Computed values

| compound | space group | system | functional | remark | result |
|---|---|---|---|---|---|
| diamond cubic Si | Fd-3m | Sb on Si's site next to interstitial Cl, charge 0, C1 symmetry, local vibrational mode: the only one | r2SCAN | may depend on the cell's size and k-points | mode frequency (harmonic) 534 cm⁻¹; harmonic wavenumber (³⁷Cl in place of ³⁵Cl at the defect's Cl) 532 cm-1 |
| a-SiO2 terminated by OH at an areal density of 4.1 nm⁻² | - | gain peak (mostly the antisymmetric Si-O stretch of O bonded to two Si) in the infrared difference spectrum (after less before, reacting groups only, field normal to the surface, 20 cm-1 line width) of the step O-H* + Si2Cl6 → O-Si(SiCl3)Cl2* + HCl (SiCl3 = trichlorosilyl), 1.5 nm² cell | r2SCAN+rVV10 | such values missed their lab check in r2SCAN+rVV10; one small patch, and a learned potential made the glass; the product may have lower forms | harmonic normal-mode frequency 1147 cm⁻¹ |